Calculated properties

YB2C2 (P4/mbm, tetragonal) | r2SCAN | formation enthalpy: -0.59 eV atom⁻¹